{"compound": "hexagonal CsLuTe2(11-20)", "space_group": "P63/mmc", "system": "t_film = 11.0 Å", "method": "optB88-vdW", "ionisation energy [eV]": 4.0}
{"compound": "NiPS", "space_group": "P21/c", "system": "(010) surface, 10.9 Å film", "method": "HISS", "remark": "doubtful", "calculated band gap [eV]": 0.3}
{"compound": "Y4InSe3", "space_group": "I4/mmm", "system": "(100) surface, 14.5 Å film", "method": "r²SCAN", "calculated band gap [eV]": 0.0}
{"compound": "hexagonal Cr2Nb(10-10)", "space_group": "P63/mmc", "system": "t_film = 4.2 Å", "method": "PBEsol", "electronic DOS in a window of about ±0.2 eV centered on the Fermi energy [states/eV per atom]": 1.392}
{"compound": "orthorhombic GaIrLaY(010)", "space_group": "Amm2", "system": "t_film = 10.4 Å", "method": "HSE06", "remark": "doubtful: it includes the strain energy of another functional's geometry", "γ_surf [J m-2]": 1.0}
{"compound": "rhombohedral C2MoSi(11-20)", "space_group": "R3m", "system": "t_film = 7.7 Å", "method": "PBEsol", "γ_surf [J m-2]": 2.1}
{"compound": "monoclinic CaIn2Ni2", "space_group": "C2/m", "method": "r2SCAN+rVV10", "electronic DOS in a window of about ±0.2 eV centered on the Fermi energy [states/eV per atom]": 0.602}
{"compound": "monoclinic La6S2SeTe3(010)", "space_group": "C2/m", "system": "t_film = 12.9 Å", "method": "EV93", "work function [eV]": 2.1}
{"compound": "La2Co4SiGeN2", "space_group": "Amm2", "method": "r²SCAN", "Poisson's ratio νH in the Hill approximation": 0.279, "longitudinal wave velocity of the polycrystalline aggregate [km/s]": 5.769, "polycrystalline shear wave velocity [km/s]": 3.192, "Debye temperature from elastic constants [K]": 436.2}
{"compound": "YPd2Au8", "system": "(100) film, about 7 Å thick (on the ordered crystal's own axes), with Li for the outermost Au", "method": "PBEsol", "calculated band gap [eV]": 0.0}
{"compound": "cubic MgZn2Zr(110)", "space_group": "Fm-3m", "system": "t_film = 20.7 Å", "method": "AM05", "work function [eV]": 3.6}
{"compound": "CCr2Rh2", "system": "thin film exposing the (10-11) face, film thickness ~9 Å, plane indexed on the ordered lattice, Mo replacing the outermost Cr atoms", "method": "OFR2", "work function [eV]": 4.4}
{"compound": "monoclinic FeGe2NaO6", "space_group": "C2/c", "method": "HISS", "remark": "not the ground state", "calculated band gap [eV]": 5.0}
{"compound": "monoclinic Al3As6GaIn6P4", "space_group": "Pm", "method": "HSE06", "volume [Å3/atom]": 25}
{"compound": "Tl2PbHfSe4", "space_group": "C2/c", "method": "HSE06", "calculated widest band gap in the vicinity of the Fermi level [eV]": 1.132, "calculated E_LUMO − E_HOMO [eV]": 1.132}
{"compound": "tetragonal La6PdRh4", "space_group": "I-42m", "method": "r²SCAN", "unit cell dimension a [Å]": 5.808, "c-axis lattice parameter [Å]": 16.70}
{"compound": "Y2Pt4InAl", "space_group": "P-3m1", "system": "(10-10) surface, 3.8 Å film", "method": "r²SCAN", "γ_surf [J m-2]": 1.8}
{"compound": "orthorhombic Cd3SeTe4Zn2", "space_group": "Imm2", "method": "HSE06", "calculated band gap [eV]": 1.5}
{"compound": "orthorhombic Pt2Ru3W3", "space_group": "Pmmm", "system": "neutral Pt-on-W antisite defect (next to 4 Pt, 4 Ru and 4 W), 32-atom supercell, referenced to the pure elements", "method": "PBEsol", "formation energy E_f [eV]": -0.1}
{"compound": "monoclinic AuSeTl", "space_group": "C2/m", "method": "HSE06", "electronic DOS in a window of about ±0.4 eV centered on the Fermi energy [states/eV per atom]": 0.055}
{"compound": "rhombohedral lithium thioantimonite", "space_group": "R-3", "system": "Mg substituting for Sb, substitution level 1/4", "method": "r²SCAN", "net spin magnetization integrated over the cell [μB]": 1.002, "largest on-site spin moment [μB]": 0.154}
{"compound": "hexagonal C2Mo3N2Ta", "space_group": "P-6m2", "method": "PBEsol", "remark": "without LO-TO splitting", "highest optical phonon frequency at Γ [1/cm]": 708}
{"compound": "trigonal CaCoO6Te", "space_group": "P312", "method": "PBEsol", "electronic DOS in a window of about ±0.4 eV centered on the Fermi energy [states/eV per atom]": 0.429, "spin polarization P close to the Fermi level [%]": -75.13, "largest on-site spin moment [μB]": 0.685}
{"compound": "tetragonal AlCoIrPt(110)", "space_group": "P4mm", "system": "t_film = 3.9 Å", "method": "r²SCAN", "net spin moment [μ_B/atom]": 0.7}